First-principles data

r2SCAN+rVV10 predicts that SnZnSe2 (space group Pmmn) has an E_form of -0.51 eV/atom.

DFT-PBEsol gives Nb1 Ni1 P2 (space group P63/mmc, no. 194) (in the NiMoP2 lattice) a ρ_ab (phonon-limited, 300 K) of 18.12 μΩ·cm, a phonon contribution to the c-axis resistivity at room temperature of 8.566 μΩ·cm, a λ_ep of 0.287 and an electron mean free path at room temperature of 10.51 nm.

r2SCAN+rVV10 gives Cu1 Ni4 Sc1 (space group F-43m, no. 216) (at 4 gigapascals) an electronic density of states near the Fermi level (within about 0.2 eV) of 0.971 states/eV per atom.

DFT-HSE06 predicts that ScCuZnAl (space group F-43m) has an E_form of -0.40 eV/atom.

optB88-vdW gives S5 Se1 Sr6 (space group C2/m, no. 12) a mean atomic volume of 28.3 Å³ per atom.

rVV10 gives S1 Se3 Sn3 Te2 (space group P3m1, no. 156) a min. optical phonon freq. at Γ (imag. as negative) of 18.41 cm⁻¹.

DFT-r2SCAN predicts that YIr2B2C (space group I4/mmm) has a ρλ along the c-axis of 15.91 10⁻¹⁶ Ω m².

DFT-HSE06 predicts that NbTiMo4 (space group Cmm2) has an E_form of -0.04 eV/atom.

optB88-vdW predicts that Al1 Ta1 (space group P63/mmc, no. 194) has an electronic density of states near the Fermi level (within about 0.2 eV) of 0.491 states/eV per atom and a Fermi-surface average of v_F of 5.754 10⁵ m/s.

DFT-PBEsol predicts that Ga4In2PSb5 (space group P3m1) (+2.4% biaxial strain in the (11-20) plane) has a min. optical phonon freq. at Γ (imag. as negative) of 25.98 cm⁻¹.

r2SCAN+D3(BJ) predicts that Al1 S6 Sc1 Y2 (space group R3, no. 146) (remark: without LO-TO splitting) has a maximum zone-center phonon frequency (no LO-TO splitting) of 357 cm⁻¹.

SevenNet-0 (machine-learned potential) gives MgYPdAg (space group F-43m) a min. optical phonon freq. at Γ (imag. as negative) of 56.83 cm⁻¹.

DFT-HSE06 gives Al3 As4 Ga1 In2 P2 (space group Cm, no. 8) (at 4 gigapascals) a theoretical energy gap of 1.47 eV.

rVV10 gives BN (space group P-6m2) (+1% uniaxial strain along [0001]) a min. optical phonon freq. at Γ (imag. as negative) of 44.70 cm⁻¹.

OFR2 gives Y2PtTe (space group R3m) an E_form of -1.35 eV/atom.

DFT-r2SCAN predicts that Al2 B3 P4 Sb1 (space group R3m, no. 160) has a m_h* (harmonic average over directions) of 0.331 m0.

When ZrO2 (phase not stated) is measured, the refractive index is 2.19 (average index). When ZrO2 (tetragonal, P42/nmc) is measured, the electronic permittivity is 4.9 (average over directions). DFT-r2SCAN gives polar orthorhombic zirconium(IV) oxide a min. optical phonon freq. at Γ (imag. as negative) of 121.2 cm⁻¹, an ε_∞ (isotropic average) of 5.038 and an isotropically averaged refractive index n(λ → ∞) of 2.245.

PET-OMat-S (machine-learned potential) gives S1 Sc2 (space group P4/nmm, no. 129) ((100) in-plane biaxial strain of -0.75%) a strain energy of 0.761 meV per atom and an avg. in-plane stress (+ = tension) of -0.764 GPa.

optB88-vdW predicts that Hf1 Te4 Ti1 (space group P2/m, no. 10) (at 1.5 gigapascals) (remark: without LO-TO splitting) has a maximum zone-center phonon frequency (no LO-TO splitting) of 238 cm⁻¹.

DFT-r2SCAN predicts that C49 hafnium digermanide ((001) in-plane biaxial strain of -0.75%) has an electronic density of states near the Fermi level (within about 0.2 eV) of 0.255 states/eV per atom, a strain energy of 1.376 meV per atom and an avg. in-plane stress (+ = tension) of -1.696 GPa.

DFT-r2SCAN predicts that Cu2 Hg1 S4 Sn1 (space group I-42m, no. 121) ((001) in-plane biaxial strain of -1.5%) has a strain energy of 2.167 meV per atom and an avg. in-plane stress (+ = tension) of -1.095 GPa.

DFT-PBEsol predicts that InAl2As3 (space group Imm2) (-2.4% biaxial strain in the (001) plane) has a theoretical minimum direct band gap of 1.080 eV.

DFT-r2SCAN gives Cs1 Ir1 Te2 (space group P-3m1, no. 164) an E_form of -0.63 eV/atom.

r2SCANh predicts that La2GaCu3O6 (space group C2/m) has a theoretical energy gap of 3.14 eV.